First-principles data

Q: What does DFT-PBEsol give for ThMgRb₂Se₄ (#10)?
A: The bulk modulus is 37 GPa.

Q: What does DFT-HSE06 give for SnZnRhRu (#216) (remark: doubtful: differences from other cells or methods may come from unequal k-meshes, smearings or other settings)?
A: The bulk modulus is 202 GPa.

Q: What does DFT-PBEsol give for Ga₂AgNi₂ (#164)?
A: The bulk modulus is 136 GPa.

Task: estimate the PET-MAD-S 1.6+D3(BJ) (machine-learned potential) result for CsK2I3 (P-3m1).
Answer: bulk modulus 12 GPa

Q: What does PET-MAD-S 1.6 (machine-learned potential) give for Ga₂ZnAgBa (#119)?
A: The bulk modulus is 53 GPa.

Task: estimate the vdW-DF-C09 result for AlLu (#221).
Answer: bulk modulus 74 GPa

Q: What does DFT-PBEsol give for SrTe₂ (#140)?
A: The bulk modulus is 37 GPa.

Task: estimate the DFT-PBEsol result for ZnSrB₂O₅ (#5).
Answer: bulk modulus 64 GPa

Task: estimate the DFT-PBEsol result for PtTi₄ (#166).
Answer: bulk modulus 151 GPa

Q: What does DFT-HSE06 give for CuTiZr₂ (#123)?
A: The bulk modulus is 110 GPa.

Q: What does DFT (LDA) give for Zn₃HgS₂Se₂ (#25)?
A: The bulk modulus is 74 GPa.

Q: What does PET-OMAD-S (machine-learned potential) give for Pt4Pd5Au3 (Cm)?
A: The bulk modulus is 203 GPa.

Task: estimate the DFT-PBEsol result for SrBaC₂O₆ (#6).
Answer: bulk modulus 57 GPa

Task: estimate the SevenNet-l3i5 (machine-learned potential) result for ZnAuGe (#216).
Answer: bulk modulus 80 GPa

Q: What does DFT-r2SCAN give for Zr₃Te (#223)?
A: The bulk modulus is 104 GPa.

Q: What does DFT-HSE06 give for Al₄InP₅ (#8)?
A: The bulk modulus is 86 GPa.

Q: What does DFT-r2SCAN give for TiN (F-43m)?
A: The bulk modulus is 215 GPa.
Measurements on TiN (cubic, Fm-3m) find a bulk modulus of 325 GPa.

Q: What does DFT-HSE06 give for W₂TiC₂ (#71)?
A: The bulk modulus is 279 GPa.

Task: estimate the PET-MAD-S 1.6+D3(BJ) (machine-learned potential) result for VNIF3 (P-1).
Answer: bulk modulus 20 GPa

Q: What does DFT-r2SCAN give for PdTaGeSi (#31)?
A: The bulk modulus is 155 GPa.

Task: estimate the PET-OMAD-S (machine-learned potential) result for AlGaInSb₃ (#8).
Answer: bulk modulus 46 GPa

Task: estimate the GFN1-xTB (tight binding) result for BAl₃P₃As (#6).
Answer: bulk modulus 82 GPa

Q: What does DFT-PBEsol give for Ni2CuAl (I4/mmm)?
A: The bulk modulus is 188 GPa.

Q: What does SevenNet-l3i5 (machine-learned potential) give for Cs5NaH4F2 (Cmmm)?
A: The bulk modulus is 11 GPa.